DFT results

At the DFT-r2SCAN level, an O atom (bonded to 3 In and 1 Ga; 2.47 Å from the defect) at interstitial H (charge +1; as a hydroxyl; nearest metals Ga at 2.3 Å, Zn at 2.4 Å, Zn at 2.6 Å, In at 2.8 Å and In at 2.8 Å) in InGaZnO$_{4}$ in the amorphous state (remark: not checked against measurements; a learned potential made the glass; includes a lasting rearrangement of the glass; without the cell's charged background, about 0.2 eV higher per unit of positive charge; with the core hole its sign may differ) shows an initial-state O 1s binding energy relative to the average for oxygen in the defect-free film of 0.29 eV and an initial-state contribution to the O 1s binding energy shift, referenced to the same atom with no defect present of 0.09 eV.